Computed values

Calculations on Pd2InGa (No. 225) with SevenNet-0 (machine-learned potential) yield a softest optical mode frequency at q = 0 (negative if unstable) of 51.76 cm-1. With HSE06, we obtain for AlSb (No. 136) (at the lattice parameters of GaSb) a softest optical mode frequency at q = 0 (negative if unstable) of 18.23 cm-1. Calculations on Nb2V3Al (No. 166) ((11-20)-plane biaxial strain: +2.4%) with PET-OMAD-S (machine-learned potential) yield a softest optical mode frequency at q = 0 (negative if unstable) of 126.1 cm-1. Calculations on InGa2AsSb2 (No. 8) with r²SCAN yield a softest optical mode frequency at q = 0 (negative if unstable) of 49.25 cm-1, a direction-averaged lattice contribution to the thermal conductivity at 300 K of 13.42 W/(m·K) and a directionally averaged lattice thermal conductivity at 300 K without isotope scattering of 13.55 W/(m·K).